Task: estimate the PBEsol result for a Mo<sub>W</sub> center (next to 8 Al and 4 Co) in tetragonal intermetallic W<sub>4</sub>CoCuAl<sub>10</sub> (No. 123) (dopant: Mo, 6.25%).
Answer: density of states within about 0.4 eV of the Fermi energy 0.355 states/eV per atom, spin polarization near the Fermi level -36.72 %, total spin moment per cell 6.122 Bohr magnetons and maximum atom-resolved spin moment 1.246 Bohr magnetons

Q: What does r2SCAN+D4 give for a Te<sub>Cl</sub> center (site 1 of 2) in triclinic GaCuCl<sub>2</sub>I<sub>2</sub> (No. 1) (substitution level 1/12) (remark: doubtful: it includes the strain energy of another functional's geometry)?
A: The substitutional energy is 2.01 eV.

Task: estimate the r2SCAN+SOC result for tetragonal intermetallic Ta<sub>2</sub>TiNb<sub>12</sub> (No. 87).
Answer: volume per atom 17.9 A^3/atom

Q: What does r2SCAN give for RbNa2Au3Sb2 (R-3m)?
A: The volume per atom is 27.3 A^3/atom.

Q: What does HSE06 give for rhombohedral intermetallic Ir<sub>3</sub>Al<sub>4</sub> (No. 166)?
A: The density of states within about 0.2 eV of the Fermi energy is 0.366 states/eV per atom.

Task: estimate the HSEsol result for a (001)-oriented tetragonal Sr<sub>5</sub>Se<sub>4</sub>Te surface (No. 87) (6.3 Å thick layer) (remark: doubtful: it includes the strain energy of another functional's geometry).
Answer: surface energy per unit area 0.37 J/m2

Q: What does r2SCAN+D3(BJ)-ATM give for the (110) surface of Ag9Cu (Pmmm) (6.9 Å film) (remark: doubtful)?
A: The density of states within about 0.2 eV of the Fermi energy is 0.237 states/eV per atom.

Q: What does HSE06 give for a Si<sub>Ti</sub> center in cubic Laves phase Cr<sub>2</sub>Ti (substitution level 1/8)?
A: The density of states within about 0.4 eV of the Fermi energy is 0.412 states/eV per atom.

Q: What does HISS+SOC give for a (110)-oriented cubic intermetallic LiZrRhPb surface (No. 216) (9.2 Å thick layer)?
A: The electron affinity is 2.90 eV.

Task: estimate the LDA result for Cl substituting for Si (site 1 of 3) in orthorhombic BaSi2 (Pnma) (6.25% Cl) (remark: doubtful).
Answer: calculated maximum gap around the Fermi energy 0.364 eV
When undoped BaSi2 (orthorhombic, BaSi2 type, Pnma) is measured, the band gap is 1.3 eV (300 K, indirect; one of two listed values).

Task: estimate the HISS result for the (100) surface of PtNi2Cu5 (I4/mmm) (3.6 Å film) (remark: doubtful).
Answer: E<sub>vac</sub> − E<sub>F</sub> 4.62 eV

Task: estimate the r2SCAN+rVV10 result for the (11-20) surface of hexagonal perovskite RbCoCl3 (P63/mmc) (13.8 Å film) (remark: doubtful: the run may have ended in a false, metastable or unconverged electronic or spin state).
Answer: VBM depth below vacuum 5.72 eV

Task: estimate the HSE06 result for rhombohedral Zn<sub>3</sub>Cd<sub>5</sub>SSe<sub>7</sub> (No. 160).
Answer: calculated maximum gap around the Fermi energy 1.583 eV and calculated occupied-unoccupied gap 1.583 eV

Q: What does HISS give for a (100)-oriented tetragonal intermetallic Ir<sub>8</sub>Rh surface (No. 139) (4.1 Å thick layer)?
A: The density of states within about 0.2 eV of the Fermi energy is 0.683 states/eV per atom.

Task: estimate the PET-OMAD-S (machine-learned potential) result for a (100) slab of orthorhombic palladium zinc silicide (Pd<sub>5</sub>Zn<sub>2</sub>Si) (No. 55) (5.4 Å thick layer).
Answer: surface energy per unit area 1.58 J/m2

Task: estimate the SCAN result for rhombohedral HfMg<sub>2</sub>GeO<sub>6</sub> (No. 146) (remark: doubtful).
Answer: hole conductivity effective mass (directional harmonic mean) 1.655 m_e